crystal & symmetry & case & method & remark & ΔE$_f$ [eV] \\
\hline
Ta2WMo2Si3 & C2/c & neutral Mo-on-Si antisite (next to 4 Mo, 2 Si and 4 Ta), 32-atom cell, from the pure elements & PBEsol & - & 3.11 \\
TlK$_2$Cl$_3$ & Immm & neutral potassium-on-thallium antisite, 30-atom supercell, elemental reference states & LDA & doubtful: it includes the strain energy of another functional's geometry & -2.17 \\
Ir$_5$WTi$_6$ & Cmmm & neutral missing iridium atom (site 1 of 3), 36-atom supercell, elemental reference states & PBEsol & - & 2.09 \\
GaScN$_2$ & C2/m & neutral missing gallium atom, 32-atom supercell, elemental reference states & r²SCAN+D3(BJ)-ATM & - & 5.70 \\